First-principles data

We ran r2SCAN on AlMg2Tm3(11-20) surface (No. 164) and found that its surface formation energy is 1.1 J/m².

When Fe7Mn6 (No. 139) is calculated with r2SCAN, the atomic volume is 13 Å³ per atom.